Simulation summary

harmonic transition-state theory on r2SCAN+rVV10//rev-vdW-DF2 gives Ru(PF3)5* dissociation to Ru(PF3)4* + PF3* on PF3-precovered Ru(0001) (1.9 PF3 nm⁻²) (1.59 nm² of surface per periodic cell) (remark: the same calculation in rev-vdW-DF2 missed its lab check on clean surfaces' barriers; any barrier to entering the layer is left out; the saddle is mainly another motion than the bond's breaking; may be too fast, as any rise to the separated fragments isn't counted; further bonds break past the saddle) a log₁₀ of the reaction probability per gas-surface collision at 300 °C, without blocking by the layer of -0.1.

harmonic transition-state theory on rev-vdW-DF2 gives O loss from adsorbed O3 to give O2* and O* on Rh(211) after preadsorption of 1.7 C5H5 per nm² (1.78 nm² of surface per periodic cell) (remark: this method missed its lab check on clean surfaces' barriers; the search may have missed a lower arrangement of the layer; no saddle was found on the path) a log₁₀ of the reaction probability per gas-surface collision at 300 °C, without blocking by the layer of 0.0.